Simulation summary

[r2SCAN with HSE06's shift] amorphous As₁₀Te₉₀ (remark: a learned potential made the glass): n (λ = 1550 nm) = 4.922